Calculated properties

HSE06 with spin-orbit coupling predicts that BaMgSbF in P4/nmm, tetragonal has a ΔEg (smallest vertical gap minus band gap, HSE06 with SOC) of 0.00 eV and a spin–orbit lowering of the HSE06 gap Eg of 0.22 eV. DFT-r2SCAN gives the (010) surface of Zr3O3N2 in C2/c a surface energy per unit area of 1.09 J/m^2. G₀W₀@r2SCAN predicts that Li2CdGeO4 in Pmn21 (start: r²SCAN) has a G0W0-corrected r2SCAN minimum direct band gap of 5.21 eV and an Eg,dir − Eg (G0W0 on r2SCAN) of 0.21 eV. r2SCAN+rVV10 predicts that Rb4ZnTe5 in C2/c, monoclinic has a total magnetic moment per atom of 0.00 μ_B/atom.